DFT results

PBEsol gives intermetallic TaNi₇ in Fm3̄m a formation energy of -0.13 eV per atom.
r²SCAN+rVV10 gives intermetallic Zr₃Pd₂PtIn₃ in P6̄2m a formation energy of -0.75 eV per atom.
r2SCAN predicts that SrFeRhAs2 in C2 has a formation energy of -0.68 eV per atom.
PBEsol gives MgPb₃S₃Se in R3m a formation energy of -0.73 eV per atom.
optB86b-vdW gives intermetallic MnNi₅Ga₄ in P4/mmm (remark: doubtful: it includes the strain energy of another functional's geometry) a formation energy of -0.31 eV per atom.
PBEsol predicts that the lithium aluminum tantalum oxide LiAl₂TaO₆ in R3̄ has a formation energy of -2.85 eV per atom.
HSE06 predicts that HgInPTe in R3m (remark: doubtful: it includes the strain energy of another functional's geometry) has a formation energy of -0.24 eV per atom.
PBEsol gives SrRuCoO6 in P-31m a formation energy of -1.40 eV per atom.
PET-OMat-S (machine-learned potential) predicts that ordered Mg₀.₂₅Zn₀.₇₅Se in Cm has a formation energy of -0.84 eV per atom.
OFR2 predicts that intermetallic W₂Pt₂AgAu in Imma (remark: doubtful: it includes the strain energy of another functional's geometry) has a formation energy of -0.13 eV per atom.
MACE-MPA-0 (machine-learned potential) predicts that InAlPAs in Cm has a formation energy of -0.38 eV per atom.
PET-OMAD-S (machine-learned potential) predicts that intermetallic SrCaAu₂Ga₂ in P3̄m1 has a formation energy of -0.68 eV per atom.